Computed values

| formula | space group | system | method | remark | energy of H2O's fragments side by side by a learned potential, which relaxed the structures [eV] |
|---|---|---|---|---|---|
| MgNiIr5CdB2 | P2/m | (100) surface | PET-MAD, on structures that it relaxed and DFT didn't | on the NiIr2 side of (100), next to Ir and Ni | -1.04 |
| Ba2MnO3 | C2/c | (010) surface | PET-MAD, on structures that it relaxed and DFT didn't | on (010), O next to Ba, H to O | -0.83 |
| Mn2Co8Ir10B | R-3m | (0001) face | PET-MAD, on structures that it relaxed and DFT didn't | on (0001), O next to B, H to Ir | -1.53 |
| CsSc3O5 | Cmcm | (010) surface | PET-MAD, on structures that it relaxed and DFT didn't | on (010), O next to Sc, H to O | -0.45 |